Calculated properties

compound, symmetry, theory, energy of formation [eV/atom]
Rb2HfBr2F4, No. 139, r²SCAN+rVV10, -3.11
Rb2PuF5, Pnma, r²SCAN+U, -3.59